Simulation summary

DFT (PBE) run on triclinic GeN4O2SiTi2 [No. 1] finished: mixing enthalpy with respect to Cc TiGeN2O and Cc TiSiN2O = 2.652 meV/atom